Calculated properties

Within DFT (r2SCAN), RbCu$_4$P$_2$ (R$\bar{3}$m, no. 166) is found to have a 4p-projected electron count per Rb site in the occupied bands of 6.0, a centre of gravity of the occupied Rb 4p states with respect to the Fermi energy of -12.20 eV, a 3d-projected electron count per Cu site in the occupied bands of 9.7, a centre of gravity of the occupied Cu 3d states with respect to the Fermi energy of -3.08 eV, a 3p-projected electron count per P site in the occupied bands of 4.3 and a centre of gravity of the occupied P 3p states with respect to the Fermi energy of -3.56 eV.
LiAcCl$_4$ (I4$_1$/a, no. 88) was studied in r²SCAN+rVV10, where its E_above_hull equals 30 meV atom⁻¹, its cohesive energy (E$_{coh}$) equals 4.44 eV per atom, its volumetric mass density equals 4.02 g/cc and its SOC-corrected formation energy equals -2.650 eV per atom.